DFT results

| Crystal | Space group | Functional | Remark | Net magnetic moment [μB per atom] |
|---|---|---|---|---|
| Heusler Cu2TiAl | - | r²SCAN | - | 0.00 |
| Pd3Ga2Sn4 | P-3m1, #164 | r²SCAN | - | 0.00 |
| NaW5ReAsTe7 | P1 | r²SCAN | - | 0.00 |
| BeSi3B21As3 | Cm, #8 | r²SCAN+rVV10 | - | 0.00 |
| orthorhombic barium bismuth titanate | Cmc21, #36 | r²SCAN+U | - | 0.00 |
| SrSc7In7HfF48 | P1, #1 | r²SCAN0 | - | 0.00 |
| L12 ScGa3 | - | BEEF-vdW | - | 0.00 |
| La2RuCu2 | Cmcm, #63 | r²SCAN | - | 0.00 |
| Ti(CN2)2 | Pbcn, #60 | r²SCAN+rVV10 | - | 0.00 |
| zinc rhodium oxide (ZnRh2O4) | Fd-3m, #227 | r²SCAN | - | 0.00 |
| NaTl2CrF6 | Fm-3m, #225 | r²SCAN+U | the magnetic order is undecided | 0.30 |
| Na3AgSn2S6 | C2/m, #12 | r²SCAN+rVV10 | - | 0.00 |
| Cs2Sc18S21 | P-62m, #189 | r²SCAN | - | 0.00 |
| In2Ti3O7 | P21/m, #11 | rev-vdW-DF2 | - | 0.00 |
| NaSn8Ge22MoTe32 | Cm, #8 | r²SCAN+rVV10 | - | 0.05 |
| Zn2As2O7 | P-3 | r²SCAN+rVV10 | - | 0.00 |